DFT results

[r²SCAN] Cd8SSeTe6 [Cm], neutral point defect v_Cd (site 2 of 8), 32-atom host supercell: mean radial displacement of the defect's first coordination shell (positive outward) = -0.037 Å, largest host-atom relaxation distance = 0.353 Å
[r²SCAN] La2ScAlO6 (lanthanum scandium aluminum oxide) [R3], neutral point defect Al_La (site 2 of 2), 30-atom host supercell: mean radial displacement of the defect's first coordination shell (positive outward) = -0.450 Å, largest host-atom relaxation distance = 1.118 Å
[r²SCAN] FrKCl2 (francium potassium chloride) [R-3m], neutral point defect v_Cl, 28-atom host supercell: mean radial displacement of the defect's first coordination shell (positive outward) = 0.052 Å, largest host-atom relaxation distance = 0.086 Å
[r²SCAN] InB4PSb4 [I-4], neutral point defect v_Sb, 30-atom host supercell: mean radial displacement of the defect's first coordination shell (positive outward) = 0.008 Å, largest host-atom relaxation distance = 2.448 Å
[r²SCAN] Ge7Si2C3 [Cm], neutral C vacancy (site 2 of 3), 36-atom cell: mean radial displacement of the defect's first coordination shell (positive outward) = -0.010 Å, largest host-atom relaxation distance = 0.162 Å
[r²SCAN] Mg2Zn2S3Te [P3m1], neutral point defect v_Mg (next to 1 S and 3 Te), 32-atom host supercell: mean radial displacement of the defect's first coordination shell (positive outward) = -0.216 Å, largest host-atom relaxation distance = 0.282 Å
[r²SCAN] Y6GaBi2 [P-62m], neutral Y vacancy (11-fold site), 27-atom cell: mean radial displacement of the defect's first coordination shell (positive outward) = -0.024 Å, largest host-atom relaxation distance = 0.269 Å
[r²SCAN] YPt2Pd [P4/mmm], neutral Y vacancy, 32-atom cell: mean radial displacement of the defect's first coordination shell (positive outward) = -0.089 Å, largest host-atom relaxation distance = 0.104 Å